According to SevenNet-l3i5 (machine-learned potential), SrPd2GaP in I4mm has a C44 of 36.35 GPa, a ν (Hill average) of 0.344, a vL (polycrystal) of 4.139 km s⁻¹, a speed of sound (shear waves, polycrystal) of 2.019 km s⁻¹ and a ΘD (elastic) of 252.6 K. According to PET-OMAD-S (machine-learned potential), Mg2Ag3Cd3 in P-6m2 has a C44 of 38.35 GPa, a ν (Hill average) of 0.290, a vL (polycrystal) of 3.877 km s⁻¹, a speed of sound (shear waves, polycrystal) of 2.107 km s⁻¹ and a ΘD (elastic) of 265.3 K. According to PET-OMat-S (machine-learned potential), Mn2VGa3 in P4/mmm has a C44 of 76.78 GPa, a frequency of the highest optical mode at Γ in the computed cell of 267.5 cm⁻¹, a ν (Hill average) of 0.297, a vL (polycrystal) of 5.042 km s⁻¹, a speed of sound (shear waves, polycrystal) of 2.709 km s⁻¹ and a ΘD (elastic) of 376.9 K. According to MACE-MPA-0 (machine-learned potential), ErAsO4 in I41/a has a C44 of 56.80 GPa, a ν (Hill average) of 0.310, a vL (polycrystal) of 5.662 km s⁻¹, a speed of sound (shear waves, polycrystal) of 2.974 km s⁻¹ and a ΘD (elastic) of 433.9 K. At the MACE-MPA-0 (machine-learned potential) level, AuCoS2 (gold cobalt sulfide) in P63/mmc shows a C44 of 21.20 GPa, a ν (Hill average) of 0.352, a vL (polycrystal) of 4.131 km s⁻¹, a speed of sound (shear waves, polycrystal) of 1.974 km s⁻¹ and a ΘD (elastic) of 256.1 K. At the PET-OMat-S (machine-learned potential) level, In3Ga4Sb3As4 in R3m shows a C44 of 21.23 GPa, a ν (Hill average) of 0.273, a hardness (Vickers, empirical estimate) of 3.723 GPa, a vL (polycrystal) of 3.874 km s⁻¹, a speed of sound (shear waves, polycrystal) of 2.164 km s⁻¹ and a ΘD (elastic) of 233.4 K. According to MACE-MPA-0 (machine-learned potential), intermetallic Co8Pt in I4/mmm (cell parameters taken from Co8Ni) has a C44 of 180.8 GPa, a ν (Hill average) of 0.305, a vL (polycrystal) of 6.582 km s⁻¹, a speed of sound (shear waves, polycrystal) of 3.485 km s⁻¹ and a ΘD (elastic) of 522.7 K. According to PET-OMat-S (machine-learned potential), intermetallic Zr3Ti3Sn2Pb in P-62m has a C44 of 65.29 GPa, a ν (Hill average) of 0.311, a vL (polycrystal) of 4.745 km s⁻¹, a speed of sound (shear waves, polycrystal) of 2.483 km s⁻¹ and a ΘD (elastic) of 298.0 K. According to PET-OMAD-S (machine-learned potential), HgZnSSe in R3m has a C44 of 18.85 GPa, a ν (Hill average) of 0.343, a vL (polycrystal) of 3.627 km s⁻¹, a speed of sound (shear waves, polycrystal) of 1.772 km s⁻¹ and a ΘD (elastic) of 206.3 K. According to MACE-MPA-0 (machine-learned potential), In3Al3Sb2As4 in P3m1 has a C44 of 19.95 GPa, a ν (Hill average) of 0.312, a hardness (Vickers, empirical estimate) of 3.484 GPa, a vL (polycrystal) of 4.243 km s⁻¹, a speed of sound (shear waves, polycrystal) of 2.217 km s⁻¹ and a ΘD (elastic) of 241.6 K. At the SevenNet-l3i5 (machine-learned potential) level, intermetallic Co2NiSn in P4/mmm shows a C44 of 85.15 GPa, a ν (Hill average) of 0.332, a vL (polycrystal) of 5.075 km s⁻¹, a speed of sound (shear waves, polycrystal) of 2.545 km s⁻¹ and a ΘD (elastic) of 360.8 K. According to MACE-MPA-0 (machine-learned potential), intermetallic Li4Cu5 in I4/mmm has a C44 of 40.19 GPa, a ν (Hill average) of 0.309, a vL (polycrystal) of 4.371 km s⁻¹, a speed of sound (shear waves, polycrystal) of 2.297 km s⁻¹ and a ΘD (elastic) of 326.2 K. According to LDA, Ca2CrO3Cl in P4/nmm has a C44 of 47.98 GPa, a largest atomic spin magnetic moment of 2.265 Bohr magnetons and a ν (Hill average) of 0.245. According to PET-OMAD-S (machine-learned potential), intermetallic W4Al3 in I4/mmm has a C44 of 107.1 GPa, a ν (Hill average) of 0.327, a vL (polycrystal) of 4.887 km s⁻¹, a speed of sound (shear waves, polycrystal) of 2.477 km s⁻¹ and a ΘD (elastic) of 333.5 K. At the r2SCAN level, MoV2N (molybdenum vanadium nitride) in P4/nmm shows a C44 of 73.40 GPa, a ν (Hill average) of 0.317, a vL (polycrystal) of 7.369 km s⁻¹, a speed of sound (shear waves, polycrystal) of 3.818 km s⁻¹ and a ΘD (elastic) of 561.9 K. According to SevenNet-l3i5 (machine-learned potential), Mg2YAsO6 in R3 has a C44 of 76.23 GPa, a ν (Hill average) of 0.288, a vL (polycrystal) of 7.432 km s⁻¹, a speed of sound (shear waves, polycrystal) of 4.057 km s⁻¹ and a ΘD (elastic) of 600.2 K.